First-principles data

Formula & Case & Functional & Remark & Result \\
\hline
clean silicon (111)-2×2 surface with adatoms & reaction SiCl4(g) → SiCl3* + Cl* (dissociative adsorption; SiCl3 goes to the Si rest atom and Cl to the Si adatom) at an adatom and the nearest rest atom (bare Si and bare Si), calculated in a cell of 1.54 square nanometers & HSE06-D3(BJ)//r2SCAN+rVV10 & its k-points omit Γ, so the gap may be too wide & computed electronic gap of the thin slab model with its surface states prior to the reaction step 1.11 eV; top of the slab's occupied states referenced to vacuum before the step -5.26 eV; lowest unoccupied orbital energy of the unreacted slab on the vacuum scale -4.16 eV; computed E$_{gap}$ (thin slab, incl. surface states, products adsorbed) 1.01 eV \\
amorphous Si3N4 with 4.3 NH2 and 4.3 NH per nm² & etch step (*N)3Si(OH) + H2O(g) → (*N)2Si(OH)2 + *NH (H2O breaking the Si-N back bond, with a neighbouring group of the surface as the proton's relay), at the Si that starts bonded to O at 1.65, N at 1.73, N at 1.78 and N at 1.79 Å, whose 1.73 Å bond breaks, 1.16 nm² cell & HSE06-D3(BJ)//r2SCAN+rVV10 & its edge-sharing tetrahedra may be unusually reactive; one patch of a glass that a learned potential made; one site of one small amorphous model; the surface is metastable, as it has a lower form & computed electronic gap of the thin slab model with surface-bound products, counting surface states 4.48 eV \\
amorphous SiO2 with 4.1 OH per nm² & reaction O-H* + O-Ti(C5Me5)(OMe)2* → (O)2Ti(C5Me5)(OMe)* + MeOH (later ligand exchange; following O-H* + Ti(C5Me5)(OMe)3 → O-Ti(C5Me5)(OMe)2* + MeOH; the grafted Ti is bonded to one O of the surface), 1.45 nm² cell & HSE06-D3(BJ)//r2SCAN+rVV10 & one patch of a glass that a learned potential made & computed electronic gap of the thin slab model with its surface states prior to the reaction step 4.38 eV; top of the slab's occupied states referenced to vacuum before the step -6.08 eV; lowest unoccupied orbital energy of the unreacted slab on the vacuum scale -1.70 eV; computed thin-slab band gap including surface states at the transition state 3.98 eV \\
otherwise clean GaP(001) 2×4 surface with mixed dimers & reaction C2H5* + H* → C2H6(g) (recombinative desorption) at the two atoms of one dimer (Ga-C2H5 and P-H), calculated in a cell of 2.36 square nanometers & r2SCAN+rVV10 & its k-points omit Γ, so the gap may be too wide; the surface rearranged as it relaxed & computed electronic gap of the thin slab model with its surface states prior to the reaction step 1.46 eV; computed thin-slab band gap including surface states at the transition state 1.50 eV; computed final-state band gap E$_g$ of the thin slab (with surface states, without any gas-phase product) 1.48 eV \\
hydroxylated α-Al2O3(0001), with 15.3 bridging OH per nm² & reaction O-H* + GeBr4 → O-GeBr3* + HBr (first ligand exchange), 1.37 nm² cell & HSE06-D3(BJ)//r2SCAN+rVV10 & - & computed electronic gap of the thin slab model with its surface states prior to the reaction step 5.66 eV; top of the slab's occupied states referenced to vacuum before the step -6.32 eV; lowest unoccupied orbital energy of the unreacted slab on the vacuum scale -0.67 eV; computed final-state band gap E$_g$ of the thin slab (with surface states, without any gas-phase product) 3.93 eV; position of the slab's highest filled level on the vacuum scale following the reaction and release of any volatile product -6.86 eV; energy of the slab's lowest unoccupied state relative to the vacuum level after reaction and removal of any gas-phase product -2.93 eV \\